Zn3P2 in Pn-3m / optB86b-vdW (remark: doubtful) / density of states N(E) averaged over approximately E_F ± 0.2 eV: 0.128 states/eV per atom
Pb2CoZnO4 in P4/mmm / PBEsol / density of states N(E) averaged over approximately E_F ± 0.2 eV: 0.496 states/eV per atom / spin polarization near the Fermi level: -70.30 % / maximum atom-resolved spin moment: 1.803 μB
ScInN₂ in Pm, under uniaxial strain of +1.5% in the [100] direction / PBEsol / largest N–ligand distance in the first coordination shell: 2.353 Å / mean transverse normal strain: -0.345 %
TaNbO₅ in I4mm / PBEsol / formation energy from the elements: -2.69 eV atom⁻¹